{"compound": "ordered Mg0.4Cd0.6S0.6Te0.4(11-20) surface", "space_group": "R3m, no. 160", "system": "6.4 Å film", "method": "HSE", "conduction band minimum below the vacuum level [eV]": 3.4}